DFT results

DFT (LDA) run on gallium antimonide (R-3m) (remark: doubtful) finished: density of states within about 0.2 eV of the Fermi level = 0.045 states/eV per atom
SCAN run on PbSnAsF (Amm2) finished: density of states within about 0.2 eV of the Fermi level = 0.319 states/eV per atom, mean Fermi velocity = 5.381 10⁵ m/s
LAK run on V2MnFe (P4/mmm) (remark: doubtful) finished: density of states within about 0.2 eV of the Fermi level = 0.490 states/eV per atom, mean Fermi velocity = 3.961 10⁵ m/s, spin polarisation near the Fermi level = 54.03 %, largest spin moment on one atom = 2.567 μB
WC run on KCdI3 (Pm-3m) finished: density of states within about 0.2 eV of the Fermi level = 0.368 states/eV per atom